formula & space group & system & theory & average outward displacement of the defect's nearest neighbors [Å] & maximum displacement of a host atom from its unrelaxed position [Å] \\
\hline
Al$_{4}$PAsSb$_{2}$ & Amm2 & neutral Al$_\text{Sb}$, 48-atom cell & PBEsol & -0.064 & 0.317 \\
Y$_{2}$Rh$_{3}$GaGe$_{4}$ & P-4m2 & neutral Ga$_\text{Rh}$ (4-fold site), 30-atom cell & r2SCAN & 0.059 & 0.144 \\